formula, symmetry, functional, remark, energy of mixing from Ca2TiSiO6 and Ca2TiGeO6 in the P4/mmm structure [meV/atom]
Ti2Ca4SiGeO12, "I4/mmm, no. 139", DFT (PBEsol), doubtful: the cell and its end members may not have kept one structure, -2.492